Simulation summary

compound  symmetry  method  result
TaNb3Ti2C6  C2/m  MACE-MPA-0 (machine-learned potential)  Hill shear modulus 198.1 GPa; E_VRH 491.0 GPa; VRH Poisson's ratio 0.240; longitudinal wave velocity of the polycrystalline aggregate 8.544 km/s; aggregate shear-wave velocity V_S 5.000 km/s; Debye temperature derived from elastic moduli 743.1 K
ordered Ba0.2Ca0.8Te0.4Se0.6  Cm, #8  PET-OMAD-S (machine-learned potential)  Hill shear modulus 25.59 GPa; E_VRH 63.57 GPa; highest zone-center phonon frequency of the computed cell 215.8 1/cm; energy relative to the composition-weighted average of BaCa4Te5 and BaCa4Se5 in their C2/m forms 18.97 meV per atom; VRH Poisson's ratio 0.242; longitudinal wave velocity of the polycrystalline aggregate 4.120 km/s
Al3Mo5  I4/mcm, #140  PET-MAD-S 1.6 (machine-learned potential)  Hill shear modulus 110.5 GPa; E_VRH 278.5 GPa; VRH Poisson's ratio 0.261; longitudinal wave velocity of the polycrystalline aggregate 6.685 km/s; aggregate shear-wave velocity V_S 3.803 km/s; Debye temperature derived from elastic moduli 507.7 K
CaIr3Ti2  P4/mmm, #123  PET-MAD-S 1.6 (machine-learned potential)  Hill shear modulus 67.19 GPa; E_VRH 174.8 GPa; elastic stiffness constant C11 246.7 GPa; elastic stiffness constant C12 104.5 GPa; elastic stiffness constant C13 92.67 GPa; elastic stiffness constant C33 246.3 GPa
Ag2CaSe2  P-3m1, #164  PET-OMat-S (machine-learned potential)  Hill shear modulus 20.41 GPa; E_VRH 54.07 GPa; elastic stiffness constant C11 80.94 GPa; elastic stiffness constant C12 40.39 GPa; elastic stiffness constant C13 35.64 GPa; elastic stiffness constant C33 77.45 GPa
CaPb2SnTe4  P2/m, #10  r²SCAN  Hill shear modulus 25.36 GPa; E_VRH 63.33 GPa; VRH Poisson's ratio 0.249; longitudinal wave velocity of the polycrystalline aggregate 3.379 km/s; aggregate shear-wave velocity V_S 1.954 km/s; Debye temperature derived from elastic moduli 199.6 K
ordered Hg0.5Zn0.5S0.75Te0.25  P3m1, #156  Stillinger-Weber (force field)  Hill shear modulus 25.34 GPa; E_VRH 69.17 GPa; elastic stiffness constant C11 127.6 GPa; elastic stiffness constant C12 71.81 GPa; elastic stiffness constant C13 64.78 GPa; elastic stiffness constant C33 113.3 GPa
NbPt3  I4/mmm  MACE-MPA-0 (machine-learned potential)  Hill shear modulus 114.7 GPa; E_VRH 302.0 GPa; elastic stiffness constant C11 383.3 GPa; elastic stiffness constant C12 228.9 GPa; elastic stiffness constant C13 213.7 GPa; elastic stiffness constant C33 389.4 GPa
Al2Mo2NbV3  C2, #5  PET-OMAD-S (machine-learned potential)  Hill shear modulus 73.11 GPa; E_VRH 192.2 GPa; highest zone-center phonon frequency of the computed cell 349.0 1/cm; energy relative to the composition-weighted average of V2MoAl and Nb2MoAl in their Ama2 forms 8.243 meV per atom; VRH Poisson's ratio 0.315; longitudinal wave velocity of the polycrystalline aggregate 6.184 km/s
ordered Hf0.5Zr0.5Mo2O8  C2/m, #12  PET-MAD-S 1.6+D3(BJ) (machine-learned potential)  Hill shear modulus 27.81 GPa; E_VRH 64.22 GPa; highest zone-center phonon frequency of the computed cell 979.4 1/cm; energy relative to the composition-weighted average of ZrMo2O8 and HfMo2O8 in their C2/m forms -0.009 meV per atom; VRH Poisson's ratio 0.155; longitudinal wave velocity of the polycrystalline aggregate 3.805 km/s
Mg3WO6  R-3  GGA-PBEsol  Hill shear modulus 68.53 GPa; E_VRH 176.8 GPa; elastic stiffness constant C11 244.6 GPa; elastic stiffness constant C12 96.26 GPa
CdPb2Te3  Immm, #71  PET-MAD-S 1.6 (machine-learned potential)  Hill shear modulus 18.20 GPa; E_VRH 47.54 GPa; VRH Poisson's ratio 0.306; longitudinal wave velocity of the polycrystalline aggregate 2.909 km/s; aggregate shear-wave velocity V_S 1.538 km/s; Debye temperature derived from elastic moduli 160.1 K
Ag3Cu4  Cm, #8  PET-OMAD-S (machine-learned potential)  Hill shear modulus 36.34 GPa; E_VRH 99.99 GPa; VRH Poisson's ratio 0.376; longitudinal wave velocity of the polycrystalline aggregate 4.266 km/s; aggregate shear-wave velocity V_S 1.903 km/s; Debye temperature derived from elastic moduli 267.4 K
Ti6C3O2  C2/m  MACE-MPA-0 (machine-learned potential)  Hill shear modulus 124.4 GPa; E_VRH 311.4 GPa; VRH Poisson's ratio 0.252; longitudinal wave velocity of the polycrystalline aggregate 8.756 km/s; aggregate shear-wave velocity V_S 5.045 km/s; Debye temperature derived from elastic moduli 750.5 K
CoCu7Pd  Imm2  EAM (force field)  Hill shear modulus 40.43 GPa; E_VRH 109.6 GPa; highest zone-center phonon frequency of the computed cell 241.2 1/cm; energy relative to the composition-weighted average of CoPd8 and CoCu8 in their I4/mmm forms 0.704 meV per atom; VRH Poisson's ratio 0.355; longitudinal wave velocity of the polycrystalline aggregate 4.406 km/s
BaPb2S3  P-3m1, #164  GGA-PBEsol  Hill shear modulus 28.54 GPa; E_VRH 73.04 GPa; elastic stiffness constant C11 90.25 GPa; elastic stiffness constant C12 30.10 GPa